DFT results

Within HSE06 on r²SCAN geometries, an In atom (with a share of the trapped electrons; neighbours O at 2.09, 2.11, 2.18 and 2.39 Å; nearest metal In at 2.68 Å; 4.05 Å from the defect) at interstitial H (charge -1; as a hydroxyl; nearest metals Ga at 2.5 Å, Zn at 2.7 Å, In at 3.0 Å, In at 3.2 Å and Zn at 3.6 Å) in amorphous InGaZnO4 (remark: such values missed their lab check, which had only other elements; a learned potential made the glass; metals trap two of the electrons, and in HSE06 such forms are almost never as stable as charge +1; includes a lasting rearrangement of the glass) is found to have a ¹¹⁵In quadrupolar coupling constant C_Q of -315 MHz and a quadrupolar asymmetry parameter ηQ of 0.76.